Calculated properties

[DFT-r2SCAN] NiIn₂ (space group I4/mcm): net magnetic moment = 0.00 μB/atom
[DFT-r2SCAN] NaRh₂H₂ (space group I4/mmm) (remark: the magnetic order is undecided): net magnetic moment = 0.00 μB/atom
[DFT-r2SCAN] CdSiP₂ (cadmium silicon diphosphide) (space group Pna2₁): net magnetic moment = 0.00 μB/atom
[r2SCAN+rVV10] Mg2GeO4 (space group Pnma): net magnetic moment = 0.00 μB/atom
[DFT-r2SCAN] Li₁₀Hf₂MoN₈ (space group P2₁/m): net magnetic moment = 0.00 μB/atom
[DFT-r2SCAN] Pt₇Al (space group Fm3̄m): net magnetic moment = 0.00 μB/atom
[r2SCAN+rVV10] Rb₂SiO₃ (rubidium silicate) (space group Cmcm): net magnetic moment = 0.00 μB/atom
[r2SCAN+rVV10] Li4CaSn4Te7 (space group P3m1): net magnetic moment = 0.00 μB/atom
[DFT-HSE06] SrGa₂O₄ (strontium gallate) (space group R3̄m): net magnetic moment = 0.00 μB/atom
[DFT-r2SCAN] rock-salt TiC (space group Fm-3m): net magnetic moment = 0.00 μB/atom
[DFT-r2SCAN] SrMg₅ (space group P6/mmm): net magnetic moment = 0.00 μB/atom
[r2SCAN+rVV10] Mg(SCN)₂ (magnesium dithiocyanate) (space group C2/m): net magnetic moment = 0.00 μB/atom
[DFT-r2SCAN] CaHgGa (space group P6̄m2): net magnetic moment = 0.00 μB/atom
[DFT-r2SCAN] BaAl2Ge2O8 (space group R-3): net magnetic moment = 0.00 μB/atom
[DFT-r2SCAN] Hg3Cd3Sb4Se12 (space group R3): net magnetic moment = 0.00 μB/atom
[r2SCAN+rVV10] InSiHSe₄ (space group P2): net magnetic moment = 0.00 μB/atom
[r2SCAN+rVV10] CaSnSe2 (space group I41/amd): net magnetic moment = 0.00 μB/atom
[r2SCAN+D4] AlGeTe₃ (space group P1̄): net magnetic moment = 0.00 μB/atom
[DFT-r2SCAN] Li2CuP2 (space group P4/mbm): net magnetic moment = 0.00 μB/atom
[r2SCAN+rVV10] Y₂Ru₂I (space group P6₃/mmc) (remark: the magnetic order is undecided): net magnetic moment = 0.19 μB/atom
[DFT-HSE06] KBi₃O₄I₂ (space group Cm): net magnetic moment = 0.00 μB/atom
[DFT-r2SCAN] skutterudite SrRu₄Sb₁₂: net magnetic moment = 0.00 μB/atom
[DFT-r2SCAN] Ta₂Nb (space group P3̄m1): net magnetic moment = 0.00 μB/atom
[DFT-r2SCAN] Re₂Si (space group P6₃/mmc): net magnetic moment = 0.00 μB/atom
[rev-vdW-DF2] CNOF5 (space group Cm): net magnetic moment = 0.00 μB/atom
[r2SCAN+rVV10] C15 LaNi₂: net magnetic moment = 0.00 μB/atom
[r2SCAN+rVV10] Li₂ZnTe₂ (space group Ibam): net magnetic moment = 0.00 μB/atom
[DFT-r2SCAN] Lu₃Ru₃GeAs₂ (space group P6̄): net magnetic moment = 0.00 μB/atom
[r2SCAN+rVV10] HgTl₃Bi (space group R3m): net magnetic moment = 0.00 μB/atom
[DFT-r2SCAN] NaBF4 (space group F-43m): net magnetic moment = 0.00 μB/atom
[DFT-r2SCAN] Li2HF (space group P-3m1): net magnetic moment = 0.00 μB/atom
[DFT-r2SCAN] Rb₂Ba₂CeO₅ (space group C2): net magnetic moment = 0.00 μB/atom